First-principles data

With r²SCAN+rVV10, for the best-conducting or the mean polarisation, we obtain for Cs4Te2Cl3 [I4/mmm] a photon energy at which transitions between bands give an ε2 of 1 for the best-conducting or the mean polarisation of 0.39 eV and an energy of the lowest plasmon for the best-conducting or the mean polarisation of 2.77 eV.
With r²SCAN+rVV10, for the best-conducting or the mean polarisation, we obtain for CaAl2TaN4 [P-3m1] a photon energy at which transitions between bands give an ε2 of 1 for the best-conducting or the mean polarisation of 0.41 eV and an energy of the lowest plasmon for the best-conducting or the mean polarisation of 1.77 eV.
Calculations on LiPd2H [P-3m1] (wavelength: 633, thickness: 10) with r²SCAN, for the best-conducting or the mean polarisation yield a photon energy at which transitions between bands give an ε2 of 1 for the best-conducting or the mean polarisation of 0.37 eV.
With r²SCAN, for the best-conducting or the mean polarisation, we obtain for TiNbS4 [P2/m] a photon energy at which transitions between bands give an ε2 of 1 for the best-conducting or the mean polarisation of 0.53 eV.